alpha-Zn$_3$(PO$_4$)$_2$ / r²SCAN / mean phonon frequency (Zn): 183 cm-1 / mean phonon frequency (P): 644 cm-1 / mean phonon frequency (O): 519 cm-1
Ta$_3$SBr$_7$ [No. 8], at 600 kelvin / r2SCAN+rVV10 / frequency below which heat is carried (50%): 34 cm-1 / frequency below which heat is carried (90%): 65 cm-1
ordered Mg$_{0.25}$Cd$_{0.25}$Zn$_{0.5}$O [No. 121], conduction electrons / HSE06 + spin-orbit coupling / Seebeck coefficient at 300 K (doping 1e+18 per cm³): -327 μV/K / Seebeck coefficient at 300 K (doping 1e+19 per cm³): -146 μV/K / Seebeck coefficient at 300 K (doping 1e+20 per cm³): -40 μV/K
ScFe4P2 [P42/mnm] / r²SCAN / mean on site force constant (Sc): 99 N/m / mean on site force constant (Fe): 156 N/m / mean on site force constant (P): 196 N/m
Nd2TeS2 [P-3m1], at 300 K / r2SCAN+rVV10 / frequency below which heat is carried in 100 nm grains (50%): 61 cm-1 / frequency below which heat is carried in 100 nm grains (90%): 118 cm-1
Sr$_3$TaAs$_3$O [No. 62], at 300 kelvin / r2SCAN+rVV10 / cubic forces at classical thermal displacements percent of harmonic: 17 / four phonon percent of heat carrying phonons scattering: 6 / tunnelling percent of conductivity: 4
K$_8$SnSb$_4$ [No. 227] / r2SCAN+rVV10 and r2SCAN / strongest infrared line: 122 cm-1 / strongest infrared line's intensity: 1008 km/mol / total infrared intensity: 1175 km/mol / highest polar longitudinal frequency: 167 cm-1
Zr$_5$C$_3$As$_2$ [No. 166] / r²SCAN / plasma energy (a): 4.7 eV / plasma energy (c): 1.8 eV
CuAl$_2$O$_4$ [No. 141], at 600 kelvin / r²SCAN / lattice thermal conductivity: 3.5 W/(m K) / isotopically pure lattice thermal conductivity: 3.5 W/(m K) / lattice thermal conductivity in 100 nm grains: 3.2 W/(m K) / lattice thermal diffusivity: 0.86 mm²/s / isochoric heat capacity: 4.01 MJ/(m³ K) / heat capacity weighted anharmonic linewidth percent of frequency: 5.7
KHoBeF6 [P21/m], K 2p3/2 core level / HSE / binding energy from the valence band top: 287.56 eV
CdZnS2 [Pmc21] / r²SCAN / elastic constant (C11): 99.0 GPa / elastic constant (C12): 53.8 GPa / elastic constant (C13): 43.9 GPa / elastic constant (C22): 105 GPa / elastic constant (C23): 48.8 GPa / elastic constant (C33): 120 GPa
Bi2WO4(TeO3)2 [C2/c], holes / HSE06 + spin-orbit coupling / highest power factor over relaxation time (300 K): 7.2 ×10¹⁰ W/(m K² s) / highest power factor over relaxation time (600 K): 12 ×10¹⁰ W/(m K² s) / highest power factor over relaxation time (900 K): 14 ×10¹⁰ W/(m K² s)
K$_2$ZnTe$_2$ [No. 72] / r2SCAN+rVV10 and r2SCAN / strongest infrared line: 146 cm-1 / strongest infrared line's intensity: 196 km/mol / total infrared intensity: 553 km/mol / highest polar longitudinal frequency: 185 cm-1
Ca$_2$Pt$_3$O$_8$ [No. 166] / r²SCAN / percent change of axes for 1 percent of volume (a): 0.23 / percent change of axes for 1 percent of volume (c): 0.54
V$_3$O$_2$F$_5$ [No. 71] / r2SCAN+U / mean on site force constant (V): 343 N/m / mean on site force constant (O): 250 N/m / mean on site force constant (F): 132 N/m
Yb$_2$CdSb$_2$ [No. 36] / r2SCAN + spin-orbit coupling (remark: The undoped crystal's own electrons and holes change the coefficient by 10 μV/K or more up to 10²¹ per cm³ at 300 K, up to 10²¹ at 600 K and up to 10²¹ at 900 K, and the second set's often at heavier doping and lower temperature too. Those values, of which some even have their sign reversed, hang on the overlap, and on giving electrons and holes the same relaxation time. r2SCAN can close a real gap. HSE06 gives these bands no gap; The holes are so heavy that they may hop rather than move in bands, which the calculation assumes) / undoped Seebeck coefficient (c, 300 K): -59 μV/K / undoped Seebeck coefficient (c, 600 K): -98 μV/K / undoped Seebeck coefficient (c, 900 K): -104 μV/K
GaSbO$_4$ [No. 14], at 600 kelvin / r²SCAN / median free path (heat carriers): 18 nm / median speed (heat carriers): 3.7 km/s / median lifetime (heat carriers): 4.5 ps
BaCa$_2$Y$_6$O$_{12}$ [No. 174] / r²SCAN / electron Frohlich coupling: 3.22 / electron polaron binding: 208 meV / electron polaron mass: 2.1 m_e / mean longitudinal polar phonon: 62 meV
scheelite-type SrMoO$_4$, conduction electrons / r2SCAN + spin-orbit coupling / highest power factor over relaxation time (300 K): 6.5 ×10¹⁰ W/(m K² s) / highest power factor over relaxation time (600 K): 14 ×10¹⁰ W/(m K² s) / highest power factor over relaxation time (900 K): 17 ×10¹⁰ W/(m K² s)
spinel CdCr2O4 [Fd-3m] / r2SCAN+U and HSE06 / highest polar longitudinal frequency: 689 cm-1
alpha-SnF$_2$ / r²SCAN / rms displacement along one axis at 0 K (Sn): 0.045 Å / rms displacement along one axis at 0 K (F): 0.079 Å
Cs$_2$VF$_4$ [No. 139] / r2SCAN+U / highest phonon frequency: 452 cm-1 / highest longitudinal phonon frequency at gamma: 449 cm-1 / mean phonon frequency: 191 cm-1 / Debye temperature of the mean phonon frequency: 367 K / widest phonon gap: 14 cm-1 / zero point energy: 35.6 meV/atom
CaHBr [No. 129], at 600 kelvin / r2SCAN+rVV10 / median free path (heat carriers): 7.3 nm / median speed (heat carriers): 2.5 km/s / median lifetime (heat carriers): 2.8 ps
YAgSn$_2$Se$_4$ [No. 10], hole transport / r2SCAN + spin-orbit coupling (remark: The undoped crystal's own electrons and holes change the coefficient by 10 μV/K or more up to 10¹⁸ per cm³ at 600 K and up to 10¹⁹ at 900 K, and the second set's often at heavier doping and lower temperature too. Those values hang on the gap, and on giving electrons and holes the same relaxation time. r2SCAN usually makes a gap too narrow. HSE06 gives these bands a gap of 0.90 eV) / Seebeck coefficient at 900 K (doping 1e+18 per cm³): 164 μV/K / Seebeck coefficient at 900 K (doping 1e+19 per cm³): 408 μV/K / Seebeck coefficient at 900 K (doping 1e+20 per cm³): 288 μV/K / Seebeck coefficient at 900 K (doping 1e+21 per cm³): 109 μV/K
Cu$_2$HfTe$_2$Se [No. 12], at 300 kelvin / r²SCAN / lattice thermal conductivity (a): 2.1 W/(m K) / lattice thermal conductivity (b): 3.8 W/(m K) / lattice thermal conductivity (c): 1.5 W/(m K)
Ba3Y2F12 [P4/mbm] / r²SCAN / rms displacement along one axis at 298 K (Ba): 0.102 Å / rms displacement along one axis at 298 K (Y): 0.096 Å / rms displacement along one axis at 298 K (F): 0.128 Å
CsAu3Se2 [P-3m1] / r2SCAN+rVV10 / isochoric specific heat at 298 K: 0.165 J/(g K)
CaSc$_2$O$_4$ [No. 62] / r²SCAN / band gap at 300 K in r2SCAN: 3.52 eV
Ga$_2$TaSbO$_8$ [No. 65], hole transport / r2SCAN + spin-orbit coupling / highest power factor over relaxation time (300 K): 5.2 ×10¹⁰ W/(m K² s) / highest power factor over relaxation time (600 K): 16 ×10¹⁰ W/(m K² s) / highest power factor over relaxation time (900 K): 29 ×10¹⁰ W/(m K² s)
La$_2$Al$_2$GeS$_8$ [No. 36], at 600 kelvin / r²SCAN / cubic forces at classical thermal displacements percent of harmonic: 24 / four phonon percent of heat carrying phonons scattering: 10 / tunnelling percent of conductivity: 25
double perovskite Sr$_2$SmSbO$_6$, at 600 kelvin / r²SCAN / lattice thermal conductivity within one 100 nm grain (a): 1.5 W/(m K) / lattice thermal conductivity within one 100 nm grain (b): 1.5 W/(m K) / lattice thermal conductivity within one 100 nm grain (c): 1.4 W/(m K)
SrAg$_2$SiS$_4$ [No. 23] / r²SCAN (remark: signs depend on the cell's orientation) / piezoelectric stress coefficient (e14): -0.16 C/m² / piezoelectric stress coefficient (e25): -0.01 C/m² / piezoelectric stress coefficient (e36): -0.12 C/m²